DFT results

When C on Si's site near the interface of nitrided SiO2 on the polar faces of 4H-SiC (0.9 Å into the amorphous SiO2 from interface 2, the C face, (000-1), of 4H-SiC against nitrided SiO2, at a site bonded to 1 C + 3 O) is calculated with hybrid DFT (HSE06) (remark: one site in one model; a metastable level; includes a wider rearrangement of the stack; not converged with the cell's size; its depth differs with its charge; this method missed its lab check; includes rebonding), the vertical level above valence band of 4H-SiC (charge +2 to +1) is 3.32 eV, the relaxation energy after the vertical transition (charge +2 to +1) is 3.18 eV and the mass-weighted displacement ΔQ between the charge states (+2/+1) is 11.8 amu^½ Å.